Computed values

DFT-r2SCAN predicts that InSb (Cmcm) (+2.4% biaxial strain in the (010) plane) has a maximum distance from Sb to its first-shell neighbors of 4.231 Å and a lattice strain Δd/d_0 of the (010) planes of -1.386 %. r2SCAN+D3(BJ) gives Bi3SbS4Br4 (P1) ((100)-plane biaxial strain: -1.2%) a maximum distance from Sb to its first-shell neighbors of 2.545 Å and a lattice strain Δd/d_0 of the (100) planes of 1.091 %. DFT-r2SCAN predicts that BaCaBeSb2 (Cmc21) ((100)-plane biaxial strain: +1.6%) has a maximum distance from Sb to its first-shell neighbors of 2.739 Å and a lattice strain Δd/d_0 of the (100) planes of -1.008 %. DFT-r2SCAN gives In5GaAsPSb4 (Cm) (+1% [100] uniaxial strain) a maximum distance from Sb to its first-shell neighbors of 2.862 Å and an avg. transverse strain ε_T of -0.325 %. DFT-r2SCAN gives GaBAsSb (Pmm2) (at 3 GPa) a maximum distance from Sb to its first-shell neighbors of 2.536 Å and a dilatation ΔV/V of -3.379 %. DFT-HSE06 predicts that SbNbO4 (Cmc21) ((001)-plane biaxial strain: -0.8%) has a maximum distance from Sb to its first-shell neighbors of 2.187 Å and a lattice strain Δd/d_0 of the (001) planes of 0.846 %. DFT-r2SCAN predicts that BeCdSn2SbAs3 (Cm) (-3.6% biaxial strain in the (001) plane) has a maximum distance from Sb to its first-shell neighbors of 2.425 Å and a lattice strain Δd/d_0 of the (001) planes of 3.682 %. DFT-HSE06 gives ordered AlP0.625Sb0.375 (Pm) ((010)-plane biaxial strain: +2.25%) a maximum distance from Sb to its first-shell neighbors of 2.709 Å and a lattice strain Δd/d_0 of the (010) planes of -1.248 %. DFT-r2SCAN predicts that PdSb2 (Pnnm) has a maximum distance from Sb to its first-shell neighbors of 2.871 Å. DFT-r2SCAN gives Ga3AlN3Sb (Cm) (-2.4% biaxial strain in the (001) plane) a maximum distance from Sb to its first-shell neighbors of 2.461 Å and a lattice strain Δd/d_0 of the (001) planes of 2.986 %. DFT-r2SCAN predicts that B4P2AsSb (Amm2) (at 2.5 GPa) has a maximum distance from Sb to its first-shell neighbors of 2.185 Å and a dilatation ΔV/V of -1.692 %. DFT-r2SCAN gives GaAlB2Sb4 (Pmm2) (+1% biaxial strain in the (001) plane) a maximum distance from Sb to its first-shell neighbors of 2.615 Å and a lattice strain Δd/d_0 of the (001) planes of -0.681 %. DFT-HSE06 predicts that In4AlP3Sb2 (Imm2) has a maximum distance from Sb to its first-shell neighbors of 2.773 Å. DFT-r2SCAN predicts that ordered In0.8Ga0.2Sb (Imm2) ((001)-plane biaxial strain: -2.4%) has a maximum distance from Sb to its first-shell neighbors of 2.824 Å and a lattice strain Δd/d_0 of the (001) planes of 2.384 %. DFT-r2SCAN predicts that Ga2NSb (Pmc21) (+2.4% [100] uniaxial strain) has a maximum distance from Sb to its first-shell neighbors of 2.680 Å and an avg. transverse strain ε_T of -0.662 %. DFT-HSE06 predicts that Sr2CdSb2 (Cmc21) (-1% [001] uniaxial strain) has a maximum distance from Sb to its first-shell neighbors of 3.445 Å and an avg. transverse strain ε_T of 0.239 %. r2SCAN+D3(BJ) gives stibnite Sb2S3 ((001)-plane biaxial strain: +1.5%) a maximum distance from Sb to its first-shell neighbors of 2.852 Å and a lattice strain Δd/d_0 of the (001) planes of -1.187 %. DFT-r2SCAN gives Mo3AlGa2Sb3 (Fmm2) ((100)-plane biaxial strain: -1.6%) a maximum distance from Sb to its first-shell neighbors of 2.885 Å and a lattice strain Δd/d_0 of the (100) planes of 0.621 %. DFT-PBEsol gives TlSbF6 (C2/m) ((001)-plane biaxial strain: +1%) a maximum distance from Sb to its first-shell neighbors of 1.910 Å. r2SCAN+D3(BJ) predicts that Bi3SbS3Te3 (Pm) (-1.6% [010] uniaxial strain) has a maximum distance from Sb to its first-shell neighbors of 2.971 Å and an avg. transverse strain ε_T of 0.511 %. DFT-r2SCAN predicts that CdIn2GeSbAs3 (Cm) (-1.5% [010] uniaxial strain) has a maximum distance from Sb to its first-shell neighbors of 2.805 Å and an avg. transverse strain ε_T of 0.449 %. DFT-HSE06 predicts that Ga2Al2P3Sb (C2) (at 6 GPa) has a maximum distance from Sb to its first-shell neighbors of 2.554 Å and a dilatation ΔV/V of -6.428 %. DFT-r2SCAN gives Ca2BiSb2 (Immm) a maximum distance from Sb to its first-shell neighbors of 3.433 Å. DFT-r2SCAN gives ScSbO4 (Cmmm) a maximum distance from Sb to its first-shell neighbors of 2.029 Å. DFT-r2SCAN predicts that ordered AlAs0.75Sb0.25 (Pmm2) (at 1.5 GPa) has a maximum distance from Sb to its first-shell neighbors of 2.623 Å and a dilatation ΔV/V of -2.030 %. r2SCAN+D3(BJ) gives Sb2SSeTe (P21/m) (remark: doubtful) a maximum distance from Sb to its first-shell neighbors of 3.153 Å. DFT-r2SCAN gives GaAlAsSb (Pmm2) a maximum distance from Sb to its first-shell neighbors of 2.635 Å. DFT-HSE06 predicts that Sr2MgSb2 (Cmc21) (-2.4% [001] uniaxial strain) has a maximum distance from Sb to its first-shell neighbors of 3.467 Å and an avg. transverse strain ε_T of 0.610 %. DFT-r2SCAN gives Ba4Pt2ZnCuSb4 (Imm2) a maximum distance from Sb to its first-shell neighbors of 2.712 Å. DFT-r2SCAN predicts that B4PAsSb2 (Amm2) ((010)-plane biaxial strain: -1.5%) has a maximum distance from Sb to its first-shell neighbors of 2.242 Å and a lattice strain Δd/d_0 of the (010) planes of 0.483 %. DFT-HSE06 gives Al2Ga2SbAs3 (Pmm2) ((001)-plane biaxial strain: +0.75%) a maximum distance from Sb to its first-shell neighbors of 2.621 Å and a lattice strain Δd/d_0 of the (001) planes of -0.687 %. DFT-r2SCAN gives RbCdSbBr3Cl3 (P1) (-1.6% uniaxial strain along [100]) a maximum distance from Sb to its first-shell neighbors of 2.846 Å and an avg. transverse strain ε_T of 0.692 %.